Calculated properties

formula, space group, case, functional, remark, result
triclinic C14H13N5O5, P-1, "hydrogen vacancy (V_H), Wyckoff site 2i, x = 0.32, y = 0.48, z = 0.48", HSE06, -, (0/1+) defect level above the top of the valence band 0.98 eV; (0/1+) defect level below the bottom of the conduction band 1.59 eV; (1−/0) defect level above the top of the valence band 2.24 eV; (1−/0) defect level below the bottom of the conduction band 0.33 eV
wurtz-kesterite Ag2CdSnS4, -, "nitrogen-for-sulfur substitution (N_S), Wyckoff position 2a (0.86, 0.18, 0.5)", r2SCAN+rVV10 with HSE06 band edges, -, (1−/0) defect level above the top of the valence band 0.86 eV; (1−/0) defect level below the bottom of the conduction band 0.72 eV
trigonal AlSiSe3, P-31m, phosphorus-for-selenium substitution (P_Se), r2SCAN+rVV10 with HSE06 band edges, -, (0/1+) defect level above the top of the valence band 0.39 eV; (0/1+) defect level below the bottom of the conduction band 2.12 eV; (1−/0) defect level above the top of the valence band 0.97 eV; (1−/0) defect level below the bottom of the conduction band 1.54 eV
cubic Na2PtH6, Fm-3m, hydrogen vacancy (V_H), HSE06, -, (0/1+) defect level above the top of the valence band 2.49 eV; (0/1+) defect level below the bottom of the conduction band 2.11 eV; (1−/0) defect level above the top of the valence band 3.84 eV; (1−/0) defect level below the bottom of the conduction band 0.77 eV
orthorhombic ScInTe3, Cmc21, "nitrogen-for-tellurium substitution (N_Te), Wyckoff position 4a (0, 0.4, 0.69)", r2SCAN+rVV10 with HSE06 band edges, -, (1−/0) defect level above the top of the valence band 0.03 eV; (1−/0) defect level below the bottom of the conduction band 1.13 eV
Cu3SbSe3, Pnma, interstitial Cu, r2SCAN with HSE06 band edges, -, (1−/1+) defect level above the top of the valence band 0.95 eV; (1−/1+) defect level below the bottom of the conduction band 0.37 eV
rhombohedral ordered Sr0.5Ca0.5F2, R-3m, "oxygen-for-fluorine substitution (O_F), 6c (0, 0, 0.38)", r2SCAN with HSE06 band edges, -, (1+/2+) defect level above the top of the valence band 0.74 eV; (1+/2+) defect level below the bottom of the conduction band 8.30 eV; (0/1+) defect level above the top of the valence band 2.03 eV; (0/1+) defect level below the bottom of the conduction band 7.01 eV; (1−/0) defect level above the top of the valence band 4.05 eV; (1−/0) defect level below the bottom of the conduction band 4.99 eV
tetragonal ordered CuIn0.5Al0.5Te2, I-4, magnesium-for-indium substitution (Mg_In), r2SCAN+rVV10 with HSE06 band edges, -, (1−/0) defect level above the top of the valence band 0.05 eV; (1−/0) defect level below the bottom of the conduction band 1.50 eV
double perovskite Sr2ScSbO6, P21/c, strontium vacancy (V_Sr), r2SCAN with HSE06 band edges, -, (2−/1−) defect level above the top of the valence band 1.23 eV; (2−/1−) defect level below the bottom of the conduction band 4.48 eV
C-type Lu2Si2O7, -, arsenic-for-silicon substitution (As_Si), r2SCAN with HSE06 band edges, -, (1−/1+) defect level above the top of the valence band 3.81 eV; (1−/1+) defect level below the bottom of the conduction band 2.73 eV; (3−/1−) defect level above the top of the valence band 6.00 eV; (3−/1−) defect level below the bottom of the conduction band 0.54 eV
Ag2PSe3, P212121, "Ag vacancy, site 4a at 0.23 0.29 0.37", r2SCAN with HSE06 band edges, "From another starting structure this defect rearranged the whole cell, so a lower form exists, its energies are upper limits, and its levels may be wrong", (1−/0) defect level above the top of the valence band 0.11 eV; (1−/0) defect level below the bottom of the conduction band 1.76 eV
tetragonal Sc2TeO6, P42/mnm, magnesium-for-scandium substitution (Mg_Sc), r2SCAN with HSE06 band edges, further charges may be stable, (1−/0) defect level above the top of the valence band 0.81 eV; (1−/0) defect level below the bottom of the conduction band 3.54 eV
monoclinic Cu6Zn3Sn3Se4S8, Cm, "vanadium-for-tin substitution, Wyckoff position 2a (0.67, 0, 0.84)", r2SCAN with HSE06 band edges, -, (0/1+) defect level above the top of the valence band 0.14 eV; (0/1+) defect level below the bottom of the conduction band 0.79 eV; (1−/0) defect level above the top of the valence band 0.76 eV; (1−/0) defect level below the bottom of the conduction band 0.16 eV
quartz (SiO2), P3221, carbon-for-silicon substitution next to the fluorine interstitial (C_Si–F_i), r2SCAN, C_Si–F_i(+1) can rearrange into a lower defect; C_Si–F_i(0) can rearrange into a lower defect; C_Si–F_i can rearrange into a lower defect, (0/1+) defect level above the top of the valence band 0.79 eV
SiS2-type BeCl2, -, sulfur-for-chlorine substitution (S_Cl), DD-RSH-CAM, -, (0/1+) defect level above the top of the valence band 2.81 eV; (0/1+) defect level below the bottom of the conduction band 7.33 eV; (1−/0) defect level above the top of the valence band 5.07 eV; (1−/0) defect level below the bottom of the conduction band 5.08 eV
CsNaTe, P4/nmm, Ba on Cs's site, DD-RSH-CAM, -, (0/1+) defect level above the top of the valence band 3.76 eV; (0/1+) defect level below the bottom of the conduction band 0.06 eV